Calculated properties

At the r2SCAN level, the Σ3 (112)[1-10] symmetric tilt grain boundary (coherent twin) in bcc Nb shows a closest Nb-Nb approach of 2.80 Å.